gaseous GeMe3(StBu), name: (tert-butanethiolato)trimethylgermane; ωB97M-V//ωB97X-D3(BJ); S 3p weight in the hole orbital created by vertical ionization: 86 %; C 2p weight in the hole orbital created by vertical ionization: 9 %; root-mean-square radius of the orbital emptied on vertical ionisation: 1.7 Å
gaseous Sn(SH)3, name: tris(sulfanyl)tin; ωB97M-V//ωB97X-D3(BJ); S 3p weight in the hole orbital created by vertical ionization: 48 %; Sn 5p weight in the hole orbital created by vertical ionization: 27 %; Sn 5s weight in the hole orbital created by vertical ionization: 21 %; root-mean-square radius of the orbital emptied on vertical ionisation: 2.3 Å
gaseous GaF3(SMe2), name: (dimethyl sulfide)trifluorogallium; ωB97M-V//ωB97X-D3(BJ); S 3p weight in the hole orbital created by vertical ionization: 68 %; F 2p weight in the hole orbital created by vertical ionization: 14 %; H 1s weight in the hole orbital created by vertical ionization: 10 %; root-mean-square radius of the orbital emptied on vertical ionisation: 1.8 Å
gaseous MgCp(SH), name: (cyclopentadienyl)(sulfanyl)magnesium; ωB97M-V//ωB97X-D3(BJ); S 3p weight in the hole orbital created by vertical ionization: 53 %; C 2p weight in the hole orbital created by vertical ionization: 46 %; root-mean-square radius of the orbital emptied on vertical ionisation: 2.5 Å
gaseous H2CS, name: thioformaldehyde; ωB97M-V//ωB97X-D3(BJ); S 3p weight in the hole orbital created by vertical ionization: 91 %; H 1s weight in the hole orbital created by vertical ionization: 8 %; root-mean-square radius of the orbital emptied on vertical ionisation: 1.4 Å
gaseous AlMe2(SMe), name: (methanethiolato)dimethylaluminium; ωB97M-V//ωB97X-D3(BJ); S 3p weight in the hole orbital created by vertical ionization: 85 %; Al 3p weight in the hole orbital created by vertical ionization: 6 %; H 1s weight in the hole orbital created by vertical ionization: 6 %; root-mean-square radius of the orbital emptied on vertical ionisation: 1.5 Å
gaseous SOCl, name: chlorooxosulfur; ωB97M-V//ωB97X-D3(BJ); S 3p weight in the hole orbital created by vertical ionization: 54 %; O 2p weight in the hole orbital created by vertical ionization: 32 %; Cl 3p weight in the hole orbital created by vertical ionization: 12 %; root-mean-square radius of the orbital emptied on vertical ionisation: 1.5 Å